{"compound": "HgNa2GeS4", "space_group": "I-42m, tetragonal", "method": "r2SCAN", "calculated band gap [eV]": 1.54}
{"compound": "AgIr2HfMg2", "space_group": "P-3m1, trigonal", "system": "(0001) surface", "method": "r2SCAN", "surface energy [J/m2]": 1.12}